DFT results

MnFe3PtNi3 [Cm] (+3.6% [010]/[001] shear strain) was studied in r2SCAN (remark: not the ground state), where its density of states within about 0.2 eV of the Fermi level equals 0.868 states/eV per atom, its spin polarisation near the Fermi level equals -65.96 % and its largest spin moment on one atom equals 3.704 μB.
Mn2PtNiN [P4/mmm] (external pressure of 10 GPa) was studied in LDA, where its density of states within about 0.2 eV of the Fermi level equals 0.988 states/eV per atom, its spin polarisation near the Fermi level equals 17.93 % and its largest spin moment on one atom equals 2.689 μB.
Within r2SCAN, Zr4HfSiN2 [P-6m2] (constrained to the Ti4HfSiN2 lattice) is found to have a density of states within about 0.2 eV of the Fermi level of 0.442 states/eV per atom, a shear modulus (Hill average) of 107.2 GPa, a Young's modulus (Hill average) of 287.9 GPa, an elastic constant C11 of 431.6 GPa, an elastic constant C12 of 253.9 GPa and an elastic constant C13 of 225.3 GPa.
Within HSE06, Ta2MoOs [Fm-3m] (under biaxial strain of +4.5% in the (111) plane, other dimensions fixed) is found to have a density of states within about 0.2 eV of the Fermi level of 0.130 states/eV per atom.
Within r2SCAN, a sheet of NbWTe4 (uniaxially strained in-plane by +0.5%, normal to a shortest lattice vector) is found to have a density of states within about 0.2 eV of the Fermi level of 0.595 states/eV per atom, an energy relative to the unstrained cell of 0.155 meV/atom and a uniaxial stress, positive in tension of 0.410 N/m.
Within r2SCAN, Ru7IrNi2 [P3m1] is found to have a density of states within about 0.2 eV of the Fermi level of 0.904 states/eV per atom.
TiAgAl3 [P3m1] was studied in LAK, where its density of states within about 0.2 eV of the Fermi level equals 0.562 states/eV per atom.
Within optB88-vdW, W3Pt [Pm-3n] (constrained to the Nb3Pt lattice) is found to have a density of states within about 0.2 eV of the Fermi level of 1.041 states/eV per atom.
Nb2Ru3IrCo2 [Pmm2] (external pressure of 5 GPa) was studied in r2SCAN, where its density of states within about 0.2 eV of the Fermi level equals 0.897 states/eV per atom.
Sr2ZrPt3Sb4 [P-4m2] (+2.4% equibiaxial strain in (001)) was studied in LDA+SOC, where its density of states within about 0.2 eV of the Fermi level equals 0.422 states/eV per atom and its mean in-plane stress, positive in tension equals 2.259 GPa.
ZrTaNb [P3m1] was studied in HSE06, where its density of states within about 0.2 eV of the Fermi level equals 0.980 states/eV per atom and its mean Fermi velocity equals 3.948 10⁵ m/s.
Within HSE06, SnMoS4 [Cm] (constrained to the SnMoSe4 lattice) is found to have a density of states within about 0.2 eV of the Fermi level of 0.188 states/eV per atom.
ScNiBi2 [P4/nmm] (external pressure of 1 GPa) was studied in r2SCAN, where its density of states within about 0.2 eV of the Fermi level equals 0.584 states/eV per atom.
Within LDA, Hf3B2 [P4/mbm] is found to have a density of states within about 0.2 eV of the Fermi level of 0.920 states/eV per atom.
RuIrCu2Al2 [Fmm2] was studied in PBEsol, where its density of states within about 0.2 eV of the Fermi level equals 0.530 states/eV per atom.
Nb2VW3 [P4/mmm] was studied in r²SCAN+SOC, where its density of states within about 0.2 eV of the Fermi level equals 0.690 states/eV per atom.